First-principles data

We ran LDA on C substituting for N (site 7 of 8) in GeSi5N8 (space group Pm) (6.25% C) and found that its net magnetic moment of the simulation cell (spin only) is 1 μ_B and its maximum local spin moment is 0.217 μ_B.